Calculated properties

HSE06 on r2SCAN geometries gives an In atom (bonded to 5 O and 1 H; to 6 O without the defect; 1.90 Å from the defect) at an O vacancy holding two H (charge 0; as two H on metals; the missing O was bonded to 3 In and 1 Zn; nearest metals Zn at 1.9 Å, In at 2.2 Å, In at 2.2 Å, In at 2.3 Å and Zn at 3.0 Å) in InGaZnO4 (amorphous) (remark: such values missed their lab check, which had only other elements; a learned potential made the glass) a ¹¹⁵In quadrupolar coupling constant C_Q of -147 MHz.